Computed values

1. Fe$_{2}$CoNi$_{3}$ (10-10) [P-3m1], d$_{slab}$ = 8.5 Å: LDA magnetic moment 1.46 μB/atom
2. TaWSSe$_{3}$ [P-3m1], phosphorus at the selenium position ($\mathrm{P_{Se}}$) (site 2 of 3), 1 of 18 replaced: rVV10 substitution energy 1.19 eV
3. MnIr3 [P-6m2], (11-20) surface, 5.4 Å film: r²SCAN density of states within about 0.2 eV of the Fermi level 1.163 states/eV per atom, spin polarisation near the Fermi level 17.32 %, largest spin moment on one atom 3.878 μB
4. wurtzite-stannite Cu$_{2}$CdGeSe$_{4}$: PBE0 (remark: doubtful) computed widest gap near the Fermi level 1.579 eV [experiment: band gap = 1.2 eV (wurtz-stannite, 300 K, direct)]
5. LaScO$_{3}$ (11-20) [P-6m2], d$_{slab}$ = 11.9 Å: HSE06 electron affinity 3.81 eV
6. UAsTe [P4/nmm]: rMS-RPBEl density of states within about 0.4 eV of the Fermi level 1.901 states/eV per atom, spin polarisation near the Fermi level 84.83 %, largest spin moment on one atom 2.241 μB [experiment: UAsTe (UGeTe type, I4/mmm): ordered moment = 1.6 μB (for U)]
7. Mg$_{3}$Pd$_{4}$Sb [R-3m], neutral missing antimony atom ($\mathrm{V_{Sb}}$), 32-atom cell, μ$_{i}$ = μ$_{i}$(pure element): r²SCAN-L (remark: doubtful: it includes the strain energy of another functional's geometry) formation energy 1.84 eV
8. Cs$_{2}$ThCl$_{6}$ [P-3m1], neutral chlorine self-interstitial ($\mathrm{Cl_{i}}$), 27-atom cell, μ$_{i}$ = μ$_{i}$(pure element): GGA-PBEsol formation energy 1.07 eV
9. Ta$_{8}$NiB$_{6}$ [Amm2], pair in the middle configuration: r²SCAN density of states within about 0.4 eV of the Fermi level 0.474 states/eV per atom, interaction energy of the pair (negative for attraction) -0.698 eV
10. Bi$_{2}$LaAlO$_{6}$ [R3]: GGA-PBEsol electron effective mass 0.88 m_e
11. SrCu$_{2}$Se$_{2}$ (11-20) [P-3m1], d$_{slab}$ = 6.2 Å: PET-OMat-S+D3(BJ) (machine-learned potential) surface energy 0.68 J/m2
12. Ti$_{4}$MoSi$_{3}$ [Cmmm], neutral missing silicon atom ($\mathrm{V_{Si}}$) (next to 1 Mo, 3 Si and 8 Ti), 32-atom cell, μ$_{i}$ = μ$_{i}$(pure element): HSE06 (remark: doubtful: it includes the strain energy of another functional's geometry) formation energy 2.30 eV